## Co2KO3Rb (R-3m, no. 166), on the lattice of KRbSn2O3
vdW-DF-C09 results
density of states within about 0.2 eV of the Fermi energy: 0.526 states/eV per atom
spin polarization near E_F: -23.68 %
maximum spin magnetic moment on a single atom: 1.204 μB

## ordered Si0.5Ge0.5 (Cm, no. 8), +0.8% biaxial strain in the (010) plane
r2SCAN results
V/N: 21.7 Å³/atom

## CSi2 (C2/m, no. 12), -0.8% biaxial strain in the (100) plane
GFN1-xTB (tight binding) results
theoretical VBM–CBM gap: 0.00 eV

## Ge2IrNiPd2 (P-6m2, no. 187)
PBEsol results
V/N: 13.9 Å³/atom